{"compound": "Ba3SbBO3", "space_group": "P6_3/mmc, No. 194", "method": "r2SCAN", "mass density [g/cc]": 4.96, "energy above the convex hull of competing phases [meV atom⁻¹]": -49, "atomisation energy per atom [eV atom⁻¹]": 5.46}
{"compound": "Ga8Si7CO28", "space_group": "P1, No. 1", "method": "r2SCAN", "shear modulus [GPa]": 70, "elastic modulus (E) [GPa]": 179}
{"compound": "Rb2PbO2", "space_group": "P-1, No. 2", "method": "r2SCAN+rVV10", "average volume per atom [Å³ per atom]": 24.5}
{"compound": "AgAu5Si", "space_group": "P4/mmm, No. 123", "system": "(111) face", "method": "r2SCAN", "work function φ [eV]": 4.91}
{"compound": "Sc3SiS2", "space_group": "C2/m, No. 12", "method": "r2SCAN+rVV10", "remark": "100% if the elements aren't told apart", "fraction of the Wulff shape covered by the predominant {hkl} family [%]": 67}
{"compound": "MnFe6Ge", "space_group": "Fm-3m, No. 225", "method": "r2SCAN", "shear modulus [GPa]": 58, "elastic modulus (E) [GPa]": 151}
{"compound": "Cd2GeTe4", "space_group": "I-4, No. 82", "system": "v_Te^{×}, Te-rich", "method": "r2SCAN+rVV10", "ΔEf [eV]": 1.74}
{"compound": "Ca16SnGe15N32", "space_group": "I-4, No. 82", "system": "(100) face", "method": "r2SCAN", "surface energy σ [J/m²]": 2.11}